Simulation summary

compound, symmetry, system, method, result
intermetallic Zr3NiCu2Al3, P31m, -, OFR2, density of states within about 0.4 eV of the Fermi energy 0.567 states/eV per atom
CoNi2, Immm, -, PBEsol+SOC, density of states within about 0.2 eV of the Fermi energy 0.942 states/eV per atom; maximum atom-resolved spin moment 1.708 Bohr magnetons; largest magnitude of the atomic orbital moment μ_L 0.073 Bohr magnetons
SrSc2In3, P4/mmm, "(101) surface, 3.5 Å film", MACE-MPA-0 (machine-learned potential), E_surf 0.97 J m-2
zirconium nickel germanide (Zr4Ni7Ge6), Im-3m, "Sb atom occupying a Ge lattice site, sublattice concentration 1/12", r²SCAN, lattice constant a 7.933 Å; average bond length at the dopant site (5 nearest neighbors) 2.579 Å; volumetric strain based on volume per atom 1.454 %
La2Zr2O5Te2(101) surface, I4/mmm, 12.2 Å thick film, HSE06, valence band maximum below the vacuum level 3.56 eV
intermetallic Pt3Au, Pmmm, -, HSE06, density of states within about 0.2 eV of the Fermi energy 0.914 states/eV per atom; ⟨v_F⟩ 4.211 10⁵ m/s
intermetallic IrGa2, P-62m, "Sn atom occupying a Ga lattice site (12-fold site), sublattice concentration 1/18", r²SCAN, density of states within about 0.4 eV of the Fermi energy 0.277 states/eV per atom
Ba5SSe4, Immm, -, PBEsol, bulk elastic modulus 41 GPa